Pd<sub>3</sub>Te<sub>2</sub>Se<sub>6</sub> [R-3, No. 148] was studied in DFT-r2SCAN, where its states at the Fermi level per eV per atom of its element (Pd 4d) equals 0.61, its states at the Fermi level per eV per atom of its element (Te 5s) equals 0.043, its states at the Fermi level per eV per atom of its element (Te 5p) equals 0.45 and its states at the Fermi level per eV per atom of its element (Se 4p) equals 0.53.
Within DFT-r2SCAN, SrPt<sub>2</sub>GaSi [P4/nmm, No. 129] is found to have a field gradient Vzz (Sr) of 1.04 ×10²¹ V/m², a field gradient's asymmetry (Sr) of 0.00, a quadrupole coupling size (Sr) of 7.70 MHz, a highest NQR line (Sr) of 1.28 MHz, a field gradient Vzz (Ga) of -3.81 ×10²¹ V/m² and a field gradient's asymmetry (Ga) of 0.00.
Within DFT-r2SCAN, Er3Cu4Sn4 [Immm] is found to have a wavelength (dip in reflectance) of 600 nm and a reflectance (dip in reflectance) of 45 %.
Within DFT-r2SCAN, ZrZnSb<sub>2</sub> [P4/mmm, No. 123] is found to have an interband ε2 (0.5 eV) of 48, an interband ε2 (0.75 eV) of 44, an interband ε2 (1 eV) of 38, an interband ε2 (1.25 eV) of 35, an interband ε2 (1.5 eV) of 34 and an interband ε2 (2 eV) of 28.
NiIrSe6 [P-1] was studied in DFT-r2SCAN, where its electrons per atom (filled shells, Ni 3d) equals 8.8, its band centre from the valence band top (filled shells, Ni 3d) equals -1.51 eV, its electrons per atom (filled shells, Ir 5d) equals 7.6, its band centre from the valence band top (filled shells, Ir 5d) equals -3.21 eV, its electrons per atom (filled shells, Se 4p) equals 4.2 and its band centre from the valence band top (filled shells, Se 4p) equals -3.64 eV.
Within DFT-r2SCAN, VCr<sub>4</sub>Al [P4/mmm, No. 123] is found to have a states at the Fermi level of 0.51 per eV per atom.
La<sub>2</sub>CuAuAl<sub>6</sub> [P4mm, No. 99] was studied in DFT-r2SCAN, where its electrons per atom (filled shells, Au 5d) equals 9.5, its band centre from the Fermi level (filled shells, Au 5d) equals -5.72 eV, its electrons per atom (filled shells, Al 3p) equals 2.2 and its band centre from the Fermi level (filled shells, Al 3p) equals -3.01 eV.
Within DFT-HSE06, NaPtIrO<sub>6</sub> [P-31c, No. 163] is found to have a calculated least direct gap of 0.42 eV.